rev-vdW-DF2 run on hydroxylated α-cristobalite SiO2(101) (single silanols, 4.9 OH/nm²), band of the Si-O stretch of OH bonded to Si (the lower in wavenumber of 2 such; one mode per cell) at the reacting site after the step O-Ru(EtCp)* + N2H4 → O-Ru(NHNH2)* + EtCpH (earlier: Ru(EtCp)(dmpd) binds at O-H and loses dmpd as Hdmpd; dmpd = 2,4-dimethylpentadienyl), 1.6 nm² cell (remark: such values missed their lab check in r2SCAN+rVV10; the product may have lower forms) finished: harmonic frequency = 890 cm^-1
r²SCAN run on amorphous oxide with a metal composition of In:Ga:Zn = 1:1:4, H atom (neighbours Zn at 1.81 Å (which has 4 O), Ga at 1.85 Å (5 O), Zn at 2.22 Å (4 O); nearest O at 2.44 and 2.53 Å) at interstitial H (charge -1; as H on metal; nearest metals Zn at 1.8 Å, Ga at 1.8 Å, Zn at 2.2 Å, Zn at 2.5 Å and Zn at 2.7 Å) (remark: such values missed their lab check, which had only other elements; a learned potential made the glass; usually not the lowest form at this charge; the sign means little, as η is near 1) finished: quadrupolar coupling C_Q(²H) = -0.030 MHz, electric field gradient asymmetry parameter = 0.89
ωB97X-D3(BJ) run on product complex of the vapor-phase ligand redistribution WH(O)2Cl + AlH3 → WH2(O)2 + AlH2Cl, singlet finished: r(Al–Cl) for the bond made in the reaction = 2.44 Å, Mayer bond order of the Al–Cl bond formed in the reaction = 0.46
HSE06 on r2SCAN geometries run on an extra Mo atom in amorphous Ge2As3Se5, charge +3, Fermi level at mid-gap, mean over cells' lowest sites (remark: not checked against measurements; a learned potential made the glass; the guest binds to a flaw of the glass in some cells) finished: E_sol (ref. free Mo atom) = -3.53 eV
binary-encounter-Bethe (BEB) theory on Hartree-Fock orbitals with an ωB97M-V threshold run on gaseous Zn(CF3)2, name: bis(trifluoromethyl)zinc (remark: not checked against measurements; its ionization threshold is unsure) finished: electron kinetic energy at the ionisation cross-section peak (E_peak) = 126 eV
r²SCAN run on 1L-NbOCl2 in the NbOI2-type phase, at -1% biaxial strain, in a form with the cell's two metals shifted opposite ways, on the polar form's lattice (remark: not checked against measurements) finished: energy relative to the polar phase = 7.03 meV per 8-atom cell
LAK on r2SCAN geometries run on amorphous Ga2O3, Ga atom (bonded to 5 O at 1.90 to 2.03 Å), defect-free, quenched sample 6 (remark: such values missed their lab check; a learned potential made the glass) finished: quadrupole interaction constant C_Q of the ⁷¹Ga nucleus = 15.6 MHz
RPBE//r2SCAN+rVV10 run on fluorinated ZnO(10-10) in the wurtzite structure, 11.9×10¹⁴ F/cm², ligand transfer F* + SiI4 → I* + SiFI3, which hands I to a top Zn atom (originally bonded to 4 F and 1 O), 1.34 nm² cell (remark: not checked against measurements; the surface is metastable, as it has a lower form) finished: adsorption energy of the reactant in the initial state, negative when bound = 0.58 eV, reaction energy from the separated reactants to the separated products = -1.08 eV, reaction energy from the separated reactants to the adsorbed products, before desorption = -0.54 eV, product desorption energy = -0.54 eV
HSE06 on r2SCAN geometries run on amorphous ternary oxide containing indium and zinc in a mole ratio of 5 to 1, O atom (bonded to 5 In; to 4 In without the defect; 3.92 Å from the defect) at interstitial H (charge -1; as a hydroxyl; nearest metals In at 2.6 Å, In at 2.6 Å, In at 2.7 Å, Zn at 2.9 Å and In at 2.9 Å) (remark: such values missed their lab check; a learned potential made the glass; it may ionize in a larger cell; metals trap two of the electrons, and in HSE06 such forms are almost never as stable as charge +1; includes a lasting rearrangement of the glass) finished: ¹⁷O quadrupolar coupling constant C_Q = 2.51 MHz
optB86b-vdW on r2SCAN geometries run on cubic NiAl (Pm-3m), Nb diffusion by exchange with a vacancy, on Ni's site, paired with a vacancy of Ni, rich limits set by the pure elements or spontaneous vacancies, ignoring other compounds (remark: the same calculation in r2SCAN missed its lab check; an upper bound; diffusion in real samples may be far faster) finished: activation energy for diffusion including vacancy formation in the nickel-rich limit = 3.41 eV, activation energy for diffusion including vacancy formation in the aluminum-rich limit = 2.35 eV
DD-PBE0 on HSE06 geometries run on zinc-blende GaAs (F-43m), B on Ga's site next to a vacancy of Ga, charge -1, spin 1, about Cs symmetry, nucleus: As with 1 B at 2.16 Å and 3 Ga at 2.49 Å, 3.56 Å from the atom with the most spin (remark: the isotropic part lacks core polarization) finished: Fermi contact hyperfine constant of ⁷⁵As = 16.2 MHz, axial component T of the As-75 hyperfine tensor (A∥ = a_iso + 2T) = 5.49 MHz
ωB97M(2) with measured sublimation enthalpies and rev-vdW-DF2's formation energy of the solid run on the reaction [CoCl2]2(g) + 8 SiHCl3(g) → Co2Si(s) + 7 SiCl4(g) + 4 H2(g) (remark: the same calculation in ωB97M-V missed its lab check) finished: ΔHr at 298 K = -4.68 eV
HSE06 run on rhombohedral BaTiO3, Ag interstitial defect, with the pure elements as reservoirs (remark: a lower state may be missing; not checked against measurements) finished: E_form (EF at midgap) = 5.48 eV, q minimizing the formation energy E_f(q) at EF = Eg/2 above the VBM = 1 e, energy of formation for net charge +3 with the electron chemical potential at the VBM = -0.07 eV, energy of formation for net charge +2 with the electron chemical potential at the VBM = 1.47 eV, energy of formation for net charge +1 with the electron chemical potential at the VBM = 3.40 eV
r2SCAN+rVV10//rev-vdW-DF2 run on Si2Cl6 adsorbed on Ni/Si-terminated NiSi(111) precovered with 6.9 CO per nm², 1.16 nm² cell (remark: the same calculation in rev-vdW-DF2 missed its lab check on clean surfaces; the surface itself rearranges) finished: adsorption energy (negative values indicate binding) = -0.64 eV, ΔE_ads relative to the clean surface (positive = weaker adsorption) = -0.06 eV
binary-encounter-Bethe (BEB) theory on G0W0 levels//ωB97X-D3(BJ) run on gaseous SbO2Br, name: bromodioxoantimony (remark: not checked against measurements) finished: Maxwellian electron-impact ionization rate coefficient at Te = 2 eV = 1.8e-16 m³/s, Maxwellian electron-impact ionization rate coefficient at Te = 3 eV = 1.8e-15 m³/s, Maxwellian electron-impact ionization rate coefficient at Te = 5 eV = 1.3e-14 m³/s, Maxwellian electron-impact ionization rate coefficient at Te = 10 eV = 7.3e-14 m³/s
rev-vdW-DF2//r2SCAN+rVV10 run on 2×1-reconstructed clean Ge(001), reaction SiCl4(g) → SiCl3* + Cl* (dissociative adsorption; the two halves go to neighbouring atoms of two dimers in one row) at whichever two nearby dimer atoms give the lowest path (bare Ge and bare Ge), 2.56 nm² cell (remark: not checked against measurements) finished: ΔE_ads before reaction (negative if bound) = -0.39 eV, energy of the product relative to the separated reactants = -1.32 eV, product energy referenced to the separated reactants, at the energetically preferred site found = -1.49 eV
binary-encounter-Bethe (BEB) theory on G0W0 levels//ωB97X-D3(BJ) run on gaseous GaCl3(C2H4), name: trichloro(ethylene)gallium (remark: not checked against measurements) finished: total electron ionization cross section at 100 eV = 17.3 Å², total electron ionization cross section at 200 eV = 13.7 Å², total electron ionization cross section at 500 eV = 8.21 Å², total electron ionization cross section at 1000 eV = 5.06 Å²
PBEsol run on zinc-blende GeSi (F-43m), Mg on Si's site, ordered model, neutral, 2 unpaired electrons (remark: rough, as its electronic state depends on the k-points) finished: on-site force constant of Mg along the softest direction = 5.6 eV/Å², Mg self-force constant in the principal direction of intermediate stiffness = 5.6 eV/Å², on-site force constant of Mg along the stiffest direction = 7.6 eV/Å²
r2SCAN with a full core hole run on amorphous Ga-Zn oxide (Ga:Zn = 1:1), O atom (neighbours Ga at 1.81 Å (which has 4 O), Ga at 1.83 Å (4 O), Zn at 2.04 Å (4 O); 2.28 Å from the defect) at an O vacancy (charge +2; the missing O was bonded to 1 Ga and 3 Zn; nearest metals Zn at 2.0 Å, Zn at 2.3 Å, Zn at 2.5 Å, Ga at 3.2 Å and Ga at 3.2 Å), 1 eV broadening, energy scale calibrated to ZnO's measured peak (remark: such values missed their lab check; a learned potential made the glass; includes a lasting rearrangement of the glass) finished: 5th peak energy in O K-XANES (of 5 peaks) = 545.1 eV
r²SCAN run on S substituting for Cu at the metastable form of the coincidence interface of Al-terminated θ-CuAl2(001) with Ta-terminated WC-type TaN(0001), one solute atom per 1.08 nm², matched at 3:15 surface cells, rotated by 15°, TaN strained by 0.1% and -3.7% (remark: not checked against measurements; an idealized interface, with no sites tried inside the TaN; the clean interface may be only metastable) finished: segregation energy from its most stable form, off the lattice sites beside an empty Cu site, in bulk CuAl2 (negative if bound) (most stable site) = -1.71 eV
LDA run on wurtzite ZnO with Co on 16.7% of the cation sites, stress-free, one quasi-random Zn40Co8O48 cell, uniform polarization reversal through the layered hexagonal structure (remark: not checked against measurements; a structure has almost no gap, so the k-mesh may be too coarse; an electronic state is unsure) finished: polarisation switching barrier = 119.8 meV per formula unit, energy of the switched state referenced to the as-built state, dopants staying on the same sites = -3.0 meV per formula unit
optB86b-vdW on r2SCAN geometries run on RuTi (Pm-3m), Pd migration by the vacancy mechanism, on Ti's site, paired with a vacancy of Ti, rich limits set by the pure elements or spontaneous vacancies, ignoring other compounds (remark: the same calculation in r2SCAN missed its lab check; may not be converged with the cell's size; an upper bound; diffusion in real samples may be far faster) finished: activation energy for diffusion including vacancy formation in the ruthenium-rich limit = 4.88 eV, activation energy for diffusion including vacancy formation in the titanium-rich limit = 6.41 eV
r²SCAN run on amorphous ternary oxide containing indium and zinc in a mole ratio of 1 to 5, Zn atom (bonded to 4 O; 3.78 Å from the defect) at interstitial H (charge +1; as a hydroxyl; nearest metals Zn at 2.2 Å, Zn at 2.3 Å, Zn at 2.5 Å, Zn at 2.8 Å and Zn at 2.9 Å) (remark: such values missed their lab check; a learned potential made the glass) finished: ⁶⁷Zn quadrupolar coupling constant C_Q = 18.2 MHz, electric field gradient asymmetry parameter = 0.25
HSE06 on r2SCAN geometries run on amorphous ternary oxide containing indium and gallium in a mole ratio of 1 to 5, O atom (bonded to 3 Ga; 3.38 Å from the defect) at an O vacancy (charge 0; the missing O was bonded to 4 Ga; nearest metals Ga at 1.5 Å, Ga at 2.0 Å, Ga at 2.3 Å, Ga at 2.4 Å and Ga at 3.3 Å) (remark: such values missed their lab check; a learned potential made the glass) finished: ¹⁷O quadrupolar coupling constant C_Q = 5.20 MHz